We ran r2SCAN+rVV10 on CaTi2O4 in Cmcm and found that its density of states within about 0.4 eV of the Fermi level is 0.413 states/eV per atom.

When a Vac_{C} (q = 0) center (site 5 of 6) in triclinic Ta3Nb2TiC6 in P1, no. 1 (24-atom supercell) is calculated with SCAN+rVV10, the density of states within about 0.4 eV of the Fermi level is 0.314 states/eV per atom.

When a neutral P-on-Ru antisite in RuFeP2 in Pmc21 (32-atom cell) is calculated with r2SCAN, the density of states within about 0.4 eV of the Fermi level is 0.368 states/eV per atom, the spin polarisation near the Fermi level is -11.17 %, the net spin moment of the cell is 2.157 μB and the largest spin moment on one atom is 0.856 μB.

When Hf4Cu4Ge2Si2Bi3Sb in Fmm2 is calculated with HSE06, the density of states within about 0.4 eV of the Fermi level is 0.204 states/eV per atom.

We ran LDA on a Hg_{Al} center (next to 8 Al and 4 Ti) in tetragonal Ti2AgAl5 in P4/mmm, no. 123 (1-in-20 replacement) and found that its density of states within about 0.4 eV of the Fermi level is 0.420 states/eV per atom.

When an In_{Sn} center in hexagonal Zr5BSn3 in P63/mcm, no. 193 (1-in-12 replacement) is calculated with HSE06, the density of states within about 0.4 eV of the Fermi level is 0.513 states/eV per atom.

We ran r2SCAN on Ni substituting for Ag (site 7 of 8) in AuAg8In3 in P3m1 (1 in 32) and found that its density of states within about 0.4 eV of the Fermi level is 0.282 states/eV per atom.

We ran PBEsol on tetragonal Zn3Al in I4/mmm, no. 139 and found that its density of states within about 0.4 eV of the Fermi level is 0.319 states/eV per atom.

When cubic MnCoSb in Fm-3m, no. 225 is calculated with HSE06, the density of states within about 0.4 eV of the Fermi level is 0.325 states/eV per atom, the spin polarisation near the Fermi level is 14.53 % and the largest spin moment on one atom is 4.009 μB.

We ran TM on a Sn_{Si} center in hexagonal SrAuSi in P-6m2, no. 187 (1-in-8 replacement) and found that its density of states within about 0.4 eV of the Fermi level is 0.546 states/eV per atom.

When a Vac_{Sb} (q = 0) center (site 1 of 3) in trigonal ordered InAs0.25Sb0.75 in P3m1, no. 156 (32-atom supercell) is calculated with HSE06, the density of states within about 0.4 eV of the Fermi level is 0.087 states/eV per atom.

When a Li_{Ge} center in inverse Heusler Fe2CoGe (1-in-8 replacement) is calculated with r2SCAN, the density of states within about 0.4 eV of the Fermi level is 0.634 states/eV per atom, the spin polarisation near the Fermi level is -33.91 %, the net spin moment of the cell is 45.9 μB and the largest spin moment on one atom is 2.777 μB.

When a Vac_{Ga} (q = 0) center (next to 4 Fe and 6 Ga) in monoclinic ZrFe5Ga7 in C2, no. 5 (26-atom supercell) is calculated with HISS, the density of states within about 0.4 eV of the Fermi level is 0.275 states/eV per atom, the spin polarisation near the Fermi level is -15.83 %, the net spin moment of the cell is 26.06 μB and the largest spin moment on one atom is 3.080 μB.

We ran r2SCAN on tetragonal PdFe2CoNi in P4mm, no. 99 and found that its density of states within about 0.4 eV of the Fermi level is 0.701 states/eV per atom, its spin polarisation near the Fermi level is -58.33 % and its largest spin moment on one atom is 3.223 μB.

We ran HSE06 on a Pb_{In} center (9-fold site) in trigonal CoAuIn3 in P3m1, no. 156 (1-in-18 replacement) and found that its density of states within about 0.4 eV of the Fermi level is 0.270 states/eV per atom.

When tetragonal Ti2RuAu in P4/mmm, no. 123 is calculated with MS-B86bl, the density of states within about 0.4 eV of the Fermi level is 0.900 states/eV per atom.

We ran PBEsol on a Vac_{Sn} (q = 0) center (next to 1 Ge and 3 Sn) in triclinic Sn5SiGe6 in P1, no. 1 (24-atom supercell) and found that its density of states within about 0.4 eV of the Fermi level is 0.275 states/eV per atom.

We ran PBEsol on Ag2AuIn2Sb2 in P-1 and found that its density of states within about 0.4 eV of the Fermi level is 0.349 states/eV per atom.

When a Zr_{Ba} center in rhombohedral barium bismuth oxide (1-in-8 replacement) is calculated with PBEsol, the density of states within about 0.4 eV of the Fermi level is 0.146 states/eV per atom.

We ran vdW-DF2 on hexagonal Ag2PdSn in P-6m2, no. 187 and found that its density of states within about 0.4 eV of the Fermi level is 0.492 states/eV per atom.

We ran r2SCAN on a Sc_{Ca} center in orthorhombic perovskite CaVO3 (1-in-8 replacement) and found that its density of states within about 0.4 eV of the Fermi level is 0.265 states/eV per atom, its spin polarisation near the Fermi level is 96.97 % and its largest spin moment on one atom is 1.043 μB.

We ran r2SCAN on a Ge_{In} center (site 1 of 6) in monoclinic Au5Ag4In6 in Cm, no. 8 (1-in-18 replacement) and found that its density of states within about 0.4 eV of the Fermi level is 0.340 states/eV per atom.

We ran HSE06 on monoclinic V4CuAgGa2 in Pm, no. 6 and found that its density of states within about 0.4 eV of the Fermi level is 0.391 states/eV per atom and its energy of mixing from V2CuGa and V2AgGa in the P21/m structure is 9.678 meV/atom.

We ran HSE06 on SrMnZrN3 in P21/m and found that its density of states within about 0.4 eV of the Fermi level is 0.084 states/eV per atom, its spin polarisation near the Fermi level is 32.16 % and its largest spin moment on one atom is 2.299 μB.